{"formula": "rhombohedral CuHFCl", "sg": "R3m", "case": "+2% biaxial strain in the (0001) plane", "xc": "DFT-LDA", "remark": "doubtful", "hole eff. mass (directional harmonic avg.) [m_0]": 0.799}